[r2SCAN meta-GGA] InGaZnO4 quenched into the amorphous state at 270 K ps⁻¹, O atom (bonded to 1 In, 2 Ga and 1 Zn; 2.73 Å from the defect) at an O vacancy (charge 0; the missing O was bonded to 2 In, 1 Ga and 1 Zn; nearest metals Zn at 1.8 Å, In at 1.9 Å, In at 2.7 Å, Ga at 3.3 Å and Ga at 3.5 Å) (remark: not checked against measurements; a learned potential made the glass; includes a lasting rearrangement of the glass; with the core hole its sign may differ): O 1s BE shift (initial state only) vs. mean O BE of the defect-free film = 0.43 eV, O 1s binding energy shift in the initial-state approximation, relative to the same atom without the defect = -0.17 eV